First-principles data

1. AlN, interstitial O diffusion, path: the lowest for long-range travel, charge 0: HSE06 hybrid DFT (remark: not checked against measurements) barrier height for migration 2.07 eV, pressure derivative of the migration barrier, dE_m/dP 0.2 Å3, rate of change of the diffusion barrier with equibiaxial tensile strain in the (001) plane -138 meV/%, minimum strain derivative of the migration barrier over orientations, uniaxial stress along [100] (tensile strain positive) -67 meV/%, maximum strain derivative of the migration barrier over orientations, uniaxial stress along [100] (tensile strain positive) -13 meV/%
2. diffusion of the interstitial O along the Σ3 (112)[1-10] symmetric tilt grain boundary in L12 Al3Sc: RPBE (remark: not checked against measurements) [1-10] migration barrier 1.11 eV, [11-1] migration barrier 1.51 eV, lowest activation energy for migration along the boundary minus that in the bulk 0.59 eV, migration barrier in the easiest direction minus the bulk's, plus the segregation energy -0.45 eV
3. TiN [Fm-3m], Mo diffusing by the vacancy mechanism, substitutional on the Ti site, paired with V_Ti: PBEsol on r2SCAN geometries (remark: not checked against measurements; activation energies built on it missed their lab check) migration barrier in all three dimensions 4.42 eV, energy of the highest solute–vacancy exchange transition state above the lowest-energy solute–vacancy pair 4.42 eV
4. zinc-blende GaP [F-43m], Al migration by the interstitial mechanism, path: the lowest for long-range travel, charge +1: HSE06 hybrid DFT (remark: not checked against measurements) barrier height for migration 1.28 eV
5. Re2Al [I4/mmm], Al self-interstitial (Al_{i}): RPBE (remark: the same calculation in r2SCAN missed its lab check on diffusion in compounds; a lower path may exist) migration barrier in the basal plane 0.09 eV, Q⊥c (formation plus migration), stoichiometric crystal at 300 °C 7.13 eV, diffusion barrier within the basal plane with the lowest metastable state along the pathway as the energy zero -0.03 eV, migration barrier along c 1.18 eV, E_a of diffusion along [001], formation energy included, stoichiometric material at 300 °C 8.22 eV, E_m (∥ c) from the lowest metastable minimum on the path 1.06 eV
6. TiSi [Pnma], substitutional Ti on the Si sublattice paired with a single Si vacancy: DFT (PBEsol) (remark: the same calculation in r2SCAN missed its lab check on diffusion in compounds; a lower path may exist) migration barrier along the a axis 3.01 eV, activation energy for diffusion along a (formation + migration), stoichiometric crystal at 300 °C 7.86 eV, migration barrier along c 3.01 eV, E_a of diffusion along [001], formation energy included, stoichiometric material at 300 °C 7.86 eV
7. TaSi2 [P6222], Ta self-interstitial (Ta_{i}): RPBE (remark: the same calculation in r2SCAN missed its lab check on diffusion in compounds; a lower path may exist) migration barrier in the basal plane 0.69 eV, Q⊥c (formation plus migration), stoichiometric crystal at 300 °C 7.30 eV, migration barrier along c 0.75 eV, E_a of diffusion along [001], formation energy included, stoichiometric material at 300 °C 7.36 eV
8. diffusion of the Al interstitial or interstitialcy along the Σ13 (510)[001] symmetric tilt grain boundary in diamond-cubic Si, charge state +1: HSE06 hybrid DFT (remark: not checked against measurements; no finite-size charge correction) [001] migration barrier 1.57 eV, [1-50] migration barrier 1.46 eV
9. RuSi [Pm-3m], substitutional Si on the Ru sublattice paired with a single Ru vacancy: RPBE (remark: the same calculation in r2SCAN missed its lab check on diffusion in compounds; may depend on the cell's size) barrier height for migration 2.36 eV, activation energy for diffusion (formation + migration), stoichiometric crystal at 300 °C 5.44 eV, E_m relative to the lowest metastable minimum on the path 2.16 eV
10. ZrSi2 [Cmcm], vacancy on the Si sublattice (V_{Si}): DFT (PBEsol) (remark: the same calculation in r2SCAN missed its lab check on diffusion in compounds) migration barrier along the a axis 1.20 eV, activation energy for diffusion along a (formation + migration), stoichiometric crystal at 300 °C 2.46 eV, migration energy along a, referenced to the lowest-energy metastable state on the migration path 0.73 eV, activation energy for migration along [010] 1.62 eV, b-axis diffusion activation energy, E_f + E_m, stoichiometric crystal at 300 °C 2.88 eV, migration barrier along c 0.36 eV
11. C [Fd-3m], interstitial Ga diffusion, path: the lowest for long-range travel along one line, charge +1: DFT (PBEsol) barrier height for migration 3.35 eV
12. zinc-blende SiGe [F-43m], P migration by the interstitial mechanism, an ordered alloy, path: the lowest for long-range travel, charge -1: r2SCAN meta-GGA (remark: not checked against measurements) barrier height for migration 0.66 eV